Simulation summary

When SrSiN2 (C2/c, monoclinic) is calculated with r2SCAN shifted to the HSE06 gap, the long-wavelength refractive index is 2.11, the electronic dielectric constant is 4.46, the 589 nm refractive index is 2.16, the long-wavelength birefringence is 0.036, the 589 nm birefringence is 0.041 and the ν_d is 32.
We ran r2SCAN shifted to the HSE06 gap on Pd2As2O7 (C2/m, monoclinic) and found that its long-wavelength refractive index is 2.04, its electronic dielectric constant is 4.14, its 589 nm refractive index is 2.14, its long-wavelength birefringence is 0.325, its 589 nm birefringence is 0.396 and its direct absorption edge (α = 1 μm⁻¹) is 2.93 eV.
When RbSrCrF6 (Imma) is calculated with r2SCAN+U shifted to the HSE06 gap, the long-wavelength refractive index is 1.46, the electronic dielectric constant is 2.13, the 589 nm refractive index is 1.47, the long-wavelength birefringence is 0.028, the 589 nm birefringence is 0.028 and the ν_d is 78.
We ran r2SCAN+rVV10 shifted to the HSE06 gap on copper(II) nitrate (P-1, triclinic) and found that its long-wavelength refractive index is 1.84, its electronic dielectric constant is 3.37, its 589 nm refractive index is 1.88, its long-wavelength birefringence is 0.493, its 589 nm birefringence is 0.540 and its ν_d is 22. As measured, Cu(NO3)2 (phase not stated) has a refractive index of 1.734 (at 589 nm, greatest principal value).
When Ga2Mg2SeS4 (P-3m1, trigonal) is calculated with r2SCAN+rVV10 shifted to the HSE06 gap, the long-wavelength refractive index is 2.37, the electronic dielectric constant is 5.60, the 589 nm refractive index is 2.48, the long-wavelength birefringence is 0.099, the 589 nm birefringence is 0.156 and the direct absorption edge (α = 1 μm⁻¹) is 2.65 eV.
We ran r2SCAN shifted to the HSE06 gap on Egyptian blue (CaCuSi4O10) and found that its long-wavelength refractive index is 1.57, its electronic dielectric constant is 2.48, its 589 nm refractive index is 1.59, its long-wavelength birefringence is 0.030, its 589 nm birefringence is 0.033 and its ν_d is 74. Measurements on CaCuSi4O10 (P4/ncc) find a refractive index of 1.636 (cuprorivaite, at 589 nm).
When La3ScSe6 (Cmc21) is calculated with r2SCAN+rVV10 shifted to the HSE06 gap, the long-wavelength refractive index is 2.53, the electronic dielectric constant is 6.38, the 589 nm refractive index is 2.74, the long-wavelength birefringence is 0.057, the 589 nm birefringence is 0.077 and the ν_d is 8.1.
When Ruddlesden-Popper Zr2Ba3S7 (I4/mmm, tetragonal) is calculated with r2SCAN+rVV10 shifted to the HSE06 gap, the long-wavelength refractive index is 2.63, the electronic dielectric constant is 6.92, the 589 nm refractive index is 3.06, the long-wavelength birefringence is 0.013, the 589 nm birefringence is 0.072 and the direct absorption edge (α = 1 μm⁻¹) is 1.65 eV.
When C11H16N2O2SiW (P-1, triclinic) is calculated with r2SCAN+rVV10 shifted to the HSE06 gap, the long-wavelength refractive index is 1.91, the electronic dielectric constant is 3.66, the 589 nm refractive index is 2.02, the long-wavelength birefringence is 0.279, the 589 nm birefringence is 0.411 and the ν_d is 9.3.
We ran r2SCAN+rVV10 shifted to the HSE06 gap on C20H28S4 (P-1, triclinic) and found that its long-wavelength refractive index is 1.81, its electronic dielectric constant is 3.29, its 589 nm refractive index is 1.90, its long-wavelength birefringence is 0.293, its 589 nm birefringence is 0.372 and its direct absorption edge (α = 1 μm⁻¹) is 2.27 eV.
When Ga2Rb3F9 (P6_3/mmc, hexagonal) is calculated with r2SCAN shifted to the HSE06 gap, the long-wavelength refractive index is 1.42, the electronic dielectric constant is 2.01, the 589 nm refractive index is 1.42, the long-wavelength birefringence is 0.007, the 589 nm birefringence is 0.007 and the ν_d is 100.
We ran r2SCAN shifted to the HSE06 gap with spin–orbit coupling on Cs2Pb2S3 (P21/c) and found that its long-wavelength refractive index is 2.42, its electronic dielectric constant is 5.87, its 589 nm refractive index is 2.91, its long-wavelength birefringence is 0.290, its 589 nm birefringence is 0.626 and its direct absorption edge (α = 1 μm⁻¹) is 1.97 eV.
We ran r2SCAN+rVV10 shifted to the HSE06 gap on Ba6Bi2SbP (P21/c) and found that its long-wavelength refractive index is 2.91, its electronic dielectric constant is 8.47, its 589 nm refractive index is 4.04, its long-wavelength birefringence is 0.099, its 589 nm birefringence is 0.278 and its direct absorption edge (α = 1 μm⁻¹) is 1.28 eV.
We ran r2SCAN+rVV10 shifted to the HSE06 gap on TlBCl4 (P-42_1c, tetragonal) and found that its long-wavelength refractive index is 1.81, its electronic dielectric constant is 3.29, its 589 nm refractive index is 1.85, its long-wavelength birefringence is 0.032, its 589 nm birefringence is 0.035 and its ν_d is 35.
When SrCuH3 (Cmc21) is calculated with r2SCAN shifted to the HSE06 gap, the long-wavelength refractive index is 2.29, the electronic dielectric constant is 5.25, the 589 nm refractive index is 2.51, the long-wavelength birefringence is 0.077, the 589 nm birefringence is 0.114 and the direct absorption edge (α = 1 μm⁻¹) is 2.57 eV.
We ran r2SCAN+rVV10 shifted to the HSE06 gap on Y2NdRb3S6 (C2/m, monoclinic) and found that its long-wavelength refractive index is 2.14, its electronic dielectric constant is 4.59, its 589 nm refractive index is 2.24, its long-wavelength birefringence is 0.088, its 589 nm birefringence is 0.111 and its ν_d is 15.
When CsPO2S (P2_1/c, monoclinic) is calculated with r2SCAN shifted to the HSE06 gap, the long-wavelength refractive index is 1.69, the electronic dielectric constant is 2.84, the 589 nm refractive index is 1.71, the long-wavelength birefringence is 0.031, the 589 nm birefringence is 0.033 and the ν_d is 39.
We ran r2SCAN shifted to the HSE06 gap on lead dioxide (I4_1/amd, tetragonal) and found that its long-wavelength refractive index is 2.39, its electronic dielectric constant is 5.72, its 589 nm refractive index is 2.76, its long-wavelength birefringence is 0.045, its 589 nm birefringence is 0.410 and its direct absorption edge (α = 1 μm⁻¹) is 1.60 eV. As measured, PbO2 (plattnerite, P42/mnm) has a size of the birefringence of 0.005 (at 589 nm). As measured, PbO2 (rutile type, P42/mnm) has an electronic permittivity of 6.76 (from n squared). As measured, PbO2 (tetragonal, P42/mnm) has a refractive index of 2.229 (293 K).
When In2MnTeO8 (Cmmm, orthorhombic) is calculated with r2SCAN+U shifted to the HSE06 gap, the long-wavelength refractive index is 2.16, the electronic dielectric constant is 4.68, the 589 nm refractive index is 2.27, the long-wavelength birefringence is 0.256, the 589 nm birefringence is 0.317 and the direct absorption edge (α = 1 μm⁻¹) is 2.77 eV.
We ran r2SCAN shifted to the HSE06 gap on CaAlH5 (P21/c) and found that its long-wavelength refractive index is 1.97, its electronic dielectric constant is 3.87, its 589 nm refractive index is 2.03, its long-wavelength birefringence is 0.044, its 589 nm birefringence is 0.047 and its ν_d is 22.
We ran r2SCAN+U shifted to the HSE06 gap on PdCoSr2O6 (P-1, triclinic) and found that its long-wavelength refractive index is 3.34, its electronic dielectric constant is 11.2, its 589 nm refractive index is 2.83, its long-wavelength birefringence is 0.780, its 589 nm birefringence is 0.868 and its direct absorption edge (α = 1 μm⁻¹) is 0.86 eV.
We ran r2SCAN+rVV10 shifted to the HSE06 gap on GeH2At2 (C2/m, monoclinic) and found that its long-wavelength refractive index is 2.69, its electronic dielectric constant is 7.26, its 589 nm refractive index is 3.11, its long-wavelength birefringence is 0.242, its 589 nm birefringence is 0.444 and its direct absorption edge (α = 1 μm⁻¹) is 2.55 eV.
We ran r2SCAN+U shifted to the HSE06 gap on MgCo5P8O28 (P-1, triclinic) and found that its long-wavelength refractive index is 2.76, its electronic dielectric constant is 7.64, its 589 nm refractive index is 1.80, its long-wavelength birefringence is 2.044, its 589 nm birefringence is 0.576 and its direct absorption edge (α = 1 μm⁻¹) is 0.39 eV.
We ran r2SCAN shifted to the HSE06 gap on Ti3Ba4O10 (I4/mmm, tetragonal) and found that its long-wavelength refractive index is 2.21, its electronic dielectric constant is 4.90, its 589 nm refractive index is 2.30, its long-wavelength birefringence is 0.031, its 589 nm birefringence is 0.032 and its ν_d is 19.
When VAgF6 (P4_2/mcm, tetragonal) is calculated with r2SCAN shifted to the HSE06 gap, the long-wavelength refractive index is 1.98, the electronic dielectric constant is 3.91, the 589 nm refractive index is 2.21, the long-wavelength birefringence is 0.024, the 589 nm birefringence is 0.055 and the direct absorption edge (α = 1 μm⁻¹) is 2.57 eV.
When NbInMg2O6 (R3, rhombohedral) is calculated with r2SCAN shifted to the HSE06 gap, the long-wavelength refractive index is 2.00, the electronic dielectric constant is 3.98, the 589 nm refractive index is 2.04, the long-wavelength birefringence is 0.051, the 589 nm birefringence is 0.056 and the ν_d is 31.
When Cu2Mn3Sn(PO4)6 (P1) is calculated with r2SCAN+U shifted to the HSE06 gap, the long-wavelength refractive index is 1.87, the electronic dielectric constant is 3.51, the 589 nm refractive index is 2.04, the long-wavelength birefringence is 0.122, the 589 nm birefringence is 0.220 and the direct absorption edge (α = 1 μm⁻¹) is 2.24 eV.
We ran r2SCAN shifted to the HSE06 gap on calcium tellurate (P2/c, monoclinic) and found that its long-wavelength refractive index is 1.86, its electronic dielectric constant is 3.44, its 589 nm refractive index is 1.89, its long-wavelength birefringence is 0.063, its 589 nm birefringence is 0.070 and its ν_d is 35.
When CsSeO3F (P2_1/c, monoclinic) is calculated with r2SCAN shifted to the HSE06 gap, the long-wavelength refractive index is 1.59, the electronic dielectric constant is 2.52, the 589 nm refractive index is 1.60, the long-wavelength birefringence is 0.041, the 589 nm birefringence is 0.044 and the ν_d is 56.
When YNd2Tl3Te6 (C2/m, monoclinic) is calculated with r2SCAN+rVV10 shifted to the HSE06 gap, the long-wavelength refractive index is 3.00, the electronic dielectric constant is 8.97, the 589 nm refractive index is 3.53, the long-wavelength birefringence is 0.035, the 589 nm birefringence is 0.030 and the direct absorption edge (α = 1 μm⁻¹) is 2.23 eV.
When Sn2Al2S5 (Pna2_1, orthorhombic) is calculated with r2SCAN shifted to the HSE06 gap, the long-wavelength refractive index is 2.62, the electronic dielectric constant is 6.85, the 589 nm refractive index is 2.92, the long-wavelength birefringence is 0.123, the 589 nm birefringence is 0.276 and the direct absorption edge (α = 1 μm⁻¹) is 2.49 eV.
When Cd2Tl3SbO6 (C2/m, monoclinic) is calculated with r2SCAN shifted to the HSE06 gap, the long-wavelength refractive index is 2.58, the electronic dielectric constant is 6.67, the 589 nm refractive index is 2.94, the long-wavelength birefringence is 0.078, the 589 nm birefringence is 0.070 and the direct absorption edge (α = 1 μm⁻¹) is 2.21 eV.